First-principles data

With r²SCAN, we obtain for Co_i migration in c-boron arsenide (path: the lowest for long-range travel, charge 0) (remark: not checked against measurements) an activation energy for migration under hydrostatic strain, volume change -1.5% of 1.479 eV, an activation energy for migration under hydrostatic strain, volume change +1.5% of 1.369 eV, an E_m at -2% biaxial (001) in-plane strain, most favourable orientation of 1.533 eV, an E_m at +2% biaxial (001) in-plane strain, most favourable orientation of 1.302 eV, a lowest migration barrier over all orientations with uniaxial stress along [110] giving -1% strain of 1.417 eV and a lowest migration barrier over all orientations with uniaxial stress along [110] giving +1% strain of 1.371 eV.

With r²SCAN, we obtain for C_i migration in indium phosphide (path: the lowest for long-range travel, charge +2) (remark: a rival form or path lies close; this method missed its lab check) an activation energy for migration under hydrostatic strain, volume change -1.5% of 1.146 eV, an activation energy for migration under hydrostatic strain, volume change +1.5% of 1.187 eV, an E_m at -2% biaxial (001) in-plane strain, most favourable orientation of 0.957 eV, an E_m at +2% biaxial (001) in-plane strain, most favourable orientation of 1.093 eV, a lowest migration barrier over all orientations with uniaxial stress along [110] giving -1% strain of 1.082 eV and a lowest migration barrier over all orientations with uniaxial stress along [110] giving +1% strain of 1.121 eV.

With r²SCAN, we obtain for Ti migration by the interstitial mechanism in zinc-blende AlAs in F-43m (path: the lowest for long-range travel, charge +1) (remark: not checked against measurements) an activation energy for migration under hydrostatic strain, volume change -1.5% of 2.045 eV, an activation energy for migration under hydrostatic strain, volume change +1.5% of 1.877 eV, an E_m at -2% biaxial (001) in-plane strain, most favourable orientation of 2.054 eV, an E_m at +2% biaxial (001) in-plane strain, most favourable orientation of 1.819 eV, a lowest migration barrier over all orientations with uniaxial stress along [110] giving -1% strain of 1.964 eV and a lowest migration barrier over all orientations with uniaxial stress along [110] giving +1% strain of 1.914 eV.

With GGA-PBEsol, we obtain for migration of the Ti_Nb–V_Nb pair in niobium (path: the lowest for long-range travel) (remark: this method makes the host too soft in shear; a rival form or path lies close; an unconfirmed saddle; this method missed its lab check) an activation energy for migration under hydrostatic strain, volume change -1.5% of 0.478 eV, an activation energy for migration under hydrostatic strain, volume change +1.5% of 0.496 eV, an E_m at -2% biaxial (110) in-plane strain, most favourable orientation of 0.413 eV, an E_m at +2% biaxial (110) in-plane strain, most favourable orientation of 0.430 eV, a lowest migration barrier over all orientations with uniaxial stress along [100] giving -1% strain of 0.474 eV and a lowest migration barrier over all orientations with uniaxial stress along [100] giving +1% strain of 0.474 eV.